At the vdW-DF level, cubic TiRhBi (F-43m) shows a bulk elastic modulus of 108 GPa.
At the SevenNet-0 (machine-learned potential) level, cubic YAu5 (F-43m) shows a bulk elastic modulus of 117 GPa.
According to PBEsol, tetragonal TaRu2Si (P4/mmm) has a bulk elastic modulus of 279 GPa.
At the PBEsol level, Sc6In2CN (Fm-3m) shows a bulk elastic modulus of 110 GPa.
At the rVV10 level, monoclinic Bi2P2Te4I3Br (Cm) shows a bulk elastic modulus of 23 GPa.
According to SevenNet-0 (machine-learned potential), tetragonal Rb2CsNbSe4 (I-42m) (remark: doubtful: it relaxed to a cell whose proportions differ from the given one's by over 8%) has a bulk elastic modulus of 12 GPa.
At the PET-OMat-S (machine-learned potential) level, tetragonal IrPtNi2Ge2 (P4mm) shows a bulk elastic modulus of 200 GPa.
According to PET-OMat-S (machine-learned potential), Sc4Al3N7 (R3m) has a bulk elastic modulus of 213 GPa.